| crystal | symmetry | functional | result |
|---|---|---|---|
| RbCuTiN2 | No. 115 | GW (G₀W₀@PBE) | calculated smallest direct gap 1.453 eV |
| CdMnTe2 | No. 6 | PBE0 | net magnetic moment 0.00 μB per atom |